HSE06//r2SCAN+rVV10 run on initially bare monoclinic HfO2 (-111) surface after exchanging 0.8 O nm⁻² for 2 Cl apiece, surface area of 1.31 nm² per cell finished: E_VBM − E_vac of the slab = -7.83 eV, CBM of the slab vs. vacuum = -2.27 eV
r2SCAN+rVV10 run on β-Si3N4(0001) with 6.0 NH2 and 6.0 NH per nm², after replacing 6.0 NH2 per nm² by F, surface area of 1.50 nm² per cell finished: E_VBM − E_vac of the slab = -6.25 eV, CBM of the slab vs. vacuum = -1.59 eV